* AgGeTeS in Cm: r2SCAN+rVV10 ε2 at 0.5 eV excluding the intraband (Drude) term 1.8, ε2 at 0.75 eV excluding the intraband (Drude) term 6.2, ε2 at 1 eV excluding the intraband (Drude) term 8.8, ε2 at 1.25 eV excluding the intraband (Drude) term 6.2, ε2 at 1.5 eV excluding the intraband (Drude) term 4.2, ε2 at 2 eV excluding the intraband (Drude) term 3.5
* AcRu2Si2 in I4/mmm: DFT-r2SCAN ε2 at 3 eV excluding the intraband (Drude) term 9.6, ε2 at 5 eV excluding the intraband (Drude) term 11